Computed values

r²SCAN+U gives FeVCl₂F₄ (space group No. 102) a maximum local magnetic moment of 3.99 μ_B, a saturation magnetisation μ_0M_s of 0.29 T and a min(E_non-FM) − EFM of -34 meV per magnetic atom.
r²SCAN+rVV10 gives Hg₃CrO₆ (mercury chromium oxide) (space group No. 2) a magnetization M of 0.00 Bohr magnetons per atom.
GGA-PBE gives ordered Rb₀.₇₅Na₀.₂₅Sn (space group No. 63) a density of 3.79 g cm⁻³ and a cohesive energy of 2.29 eV per atom.
r²SCAN predicts that YNiIr2Si2 (space group Imma) has a cell volume per atom of 15.1 A^3/atom.
r²SCAN predicts that NaMn₂PN₄ (space group No. 121) has a density of 4.34 g cm⁻³, an energy relative to competing phases of 103 meV atom⁻¹ and a cohesive energy of 4.35 eV per atom.
HSE predicts that Fr2CuVS4 (space group Fddd) has a calculated band gap Eg of 2.23 eV.
r²SCAN predicts that ruarsite (RuAsS) (space group No. 14) has a formation enthalpy of -0.60 eV per atom.
G₀W₀@r²SCAN predicts that anti-Ruddlesden–Popper Ca4As2O (space group I4/mmm) has a minimum direct gap from r²SCAN-based G₀W₀ of 2.88 eV and a difference between the direct and fundamental band gaps (G0W0 from r2SCAN) of 0.27 eV.
DD-r²SCANH with spin-orbit coupling gives CsWOF₅ (space group No. 44) a calculated band gap Eg of 9.70 eV.
r²SCAN+rVV10 gives RaBaPb (space group Pnma) a rigidity modulus of 9.8 GPa and an E of 25.1 GPa.
r²SCAN gives NiGeO₃ (space group No. 148) a calculated band gap Eg of 2.86 eV.
r²SCAN predicts that Rh₂Pt₆B (rhodium platinum boride) (space group No. 225) has a maximum local magnetic moment of 0.72 μ_B, a saturation magnetisation μ_0M_s of 0.23 T, a Fermi-level spin polarization magnitude of 36 % and a min(E_non-FM) − EFM of 5 meV per magnetic atom.
HSEsol predicts that TlCaI₃ (thallium calcium iodide) (space group No. 63) has a calculated minimum direct band gap of 4.15 eV, a density of 5.39 g cm⁻³ and an energy relative to competing phases of 2 meV atom⁻¹.
r²SCAN+rVV10 gives NaHSe (space group Ama2) a cell volume per atom of 24.5 A^3/atom.
LDA gives GeP2 (space group P-421m) a magnetization M of 0.00 Bohr magnetons per atom.
HSE predicts that CaCO₃ (space group No. 190) has a formation enthalpy of -2.32 eV per atom. When CaCO3 (limestone (calcite), R-3c) is measured, the formation enthalpy is -1206.9 kJ/mol, or -2.5017 eV/atom (298.15 K).